DFT results

La₂Ru₃Fe₃Si₄ (P2/m) was studied in DFT-PBEsol, where its lattice constant a equals 5.281 Å, its lattice constant b equals 7.211 Å, its lattice constant c equals 5.435 Å, its density equals 7.763 g/cm³, its mean distance to the nearest neighbour equals 2.480 Å and its β of the conventional cell equals 117.2 °. ZrSnSe₄ (Cmmm) (at p = 6 GPa) was studied in DFT-r2SCAN, where its lattice constant a equals 8.773 Å, its lattice constant b equals 8.870 Å, its lattice constant c equals 3.862 Å, its density equals 5.811 g/cm³, its mean distance to the nearest neighbour equals 2.607 Å and its shortest distance from Se to its first shell of neighbours equals 2.605 Å. Within DFT-PBEsol, CuAu-ordered AlInAs2 (P-4m2) (+1.2% biaxial strain in the (001) plane) is found to have a strain normal to the (001) plane of -1.336 %. Ti3Ge2Si (P63/mmc) was studied in AM05, where its density of states within about 0.4 eV of the Fermi level equals 0.390 states/eV per atom. gallium monosulfide (GaS) (I4/mcm) was studied in rSCAN (remark: doubtful: it includes the strain energy of another functional's geometry), where its formation energy equals -0.54 eV per atom. As measured, GaS (P63/mmc) has a formation enthalpy of -46.4 kcal/mol (298 K, combustion calorimetry). Li₂Bi (Fd3̄m) was studied in TPSS, where its density of states within about 0.2 eV of the Fermi level equals 0.520 states/eV per atom. Within DFT-r2SCAN, Si₄CSn₃ (Pm) is found to have a lattice constant a of 5.648 Å, a lattice constant b of 3.870 Å, a lattice constant c of 8.039 Å, a density of 4.541 g/cm³, a mean distance to the nearest neighbour of 2.240 Å and a β of the conventional cell of 90.62 °. Within MACE-MPA-0 (machine-learned potential), Al2PAs (R3m) (-0.5% uniaxial strain along [0001]) is found to have a volume of 21.9 Å³ per atom. HgZnS2 (P3m1) was studied in Stillinger-Weber (force field), where its volume equals 22.3 Å³ per atom. Within DFT-PBE, LaAu3SiAl (P2/m) (-4.5% uniaxial strain along [100]) is found to have a volume of 19.8 Å³ per atom. Within HSE06@PBE, Zn₂SSe (P4̄m2) is found to have a calculated smallest direct gap of 2.754 eV. FeNiB (Fmmm) ((010) plane strained biaxially by -3%) was studied in SCAN, where its magnetic moment equals 0.82 μB per atom. Within rev-vdW-DF2, Ta₄WVC₆ (P3m1) ((0001) plane strained biaxially by -1.2%) is found to have a volume of 10.4 Å³ per atom. Within DFT-r2SCAN, Hf₃SnO₈ (Immm) is found to have a volume of 12.5 Å³ per atom. Within PBE+D3(BJ), Sb3B5N8 (P3m1) (on the lattice of Al3B5N8) is found to have a mean distance to the nearest neighbour of 1.727 Å and a mean distance from the Sb site to its first shell of neighbours of 2.123 Å. ScCu₂AlO₄ (P3̄m1) was studied in DFT-PBEsol, where its shear modulus (Hill average) equals 56.45 GPa, its Young's modulus (Hill average) equals 151.5 GPa, its elastic constant C11 equals 230.8 GPa, its elastic constant C12 equals 79.19 GPa and its elastic constant C13 equals 108.3 GPa. ZrTiN₂ (P4/mmm) (uniaxially strained by +1.5% along [001]) was studied in PET-MAD-S 1.6 (machine-learned potential) (remark: without LO-TO splitting), where its highest zone-center phonon equals 542 cm⁻¹. Within DFT-PBEsol, Pt2NiCu9 (P4/mmm) (remark: doubtful) is found to have a density of states within about 0.4 eV of the Fermi level of 0.482 states/eV per atom. Within PBE+D3(BJ), HfPtS4 (P2/m) (-1% uniaxial strain along [100]) is found to have a lowest optical phonon at the zone centre (negative if imaginary) of -83.73 cm⁻¹. Within rVV10, WTiMo₂Te₈ (Pmm2) is found to have a lattice constant a of 3.633 Å, a lattice constant b of 14.03 Å, a lattice constant c of 6.331 Å, a density of 7.434 g/cm³ and a mean distance to the nearest neighbour of 2.772 Å. LaBiLu₂O₆ (Pm) (same cell size and shape as LaYLu₂O₆) was studied in DFT-PBE, where its calculated smallest direct gap equals 3.395 eV. Sr₂AlSbO₆ (Fm3̄m) was studied in DFT-r2SCAN, where its volume equals 11.8 Å³ per atom. Within DFT-PBE, Co₃PbC (Pm3̄m) is found to have an elastic constant C44 of 66.56 GPa, a largest spin moment on one atom of 0.742 μB, a Poisson's ratio (Hill average) of 0.318, a longitudinal speed of sound in a polycrystal of 5.040 km/s, a transverse speed of sound in a polycrystal of 2.605 km/s and an elastic Debye temperature of 380.7 K. Within DFT-r2SCAN, AuCr2FeO4 (C2/m) is found to have a density of states within about 0.2 eV of the Fermi level of 0.281 states/eV per atom, a spin polarisation near the Fermi level of 37.34 % and a largest spin moment on one atom of 3.177 μB. Within SCAN, Sc₂LuAlO₆ (P6̄m2) is found to have a hole mass (harmonic mean over directions) of 1.194 m_e. Within rev-vdW-DF2, TiPtTe₄ (P2/m) is found to have a density of states within about 0.2 eV of the Fermi level of 0.616 states/eV per atom. Within DFT-PBEsol, EuScMn4P4 (P2/m) (+2.4% uniaxial strain along [010]) is found to have a volume of 15.5 Å³ per atom. Cd₂SSe (P3m1) ((0001) plane strained biaxially by +0.75%) was studied in HSE06@PBE, where its calculated smallest direct gap equals 1.625 eV. Within DFT-r2SCAN, Ag₃CuAl₈ (C222) ((001) plane strained biaxially by +0.8%) is found to have a mean in-plane stress, positive in tension of 1.114 GPa. Within DFT (LDA), SrCaTa₂O₆ (Imm2) (-3.6% (001) biaxial strain, out-of-plane dimension fixed) is found to have a density of states within about 0.2 eV of the Fermi level of 0.269 states/eV per atom. Within PET-OMat-S (machine-learned potential), Zr₆FeTe₂ (P6̄2m) (uniaxially strained by +3% along [11̄00]) is found to have a volume of 21.5 Å³ per atom. Te₆O₁₁Br₂ (Cmcm) (shear strain of +3% between the [001] and [010] directions) was studied in DFT-r2SCAN, where its calculated smallest direct gap equals 3.024 eV.